We ran PBE0@PBE on a sheet of SrPbPI (remark: doubtful) and found that its IP is 6.8 eV.
We ran DFT (PBEsol) on intermetallic Co$_{2}$AgSn (Fm$\bar{3}$m, No. 225) (remark: not the ground state) and found that its average DOS within approximately ±0.2 eV of the Fermi level is 1.390 states/eV per atom, its avg. Fermi velocity v$_{F}$ is 2.560 10⁵ m/s, its near-E$_{F}$ spin polarization is -65.85 % and its maximum site-projected spin moment is 1.116 Bohr magnetons.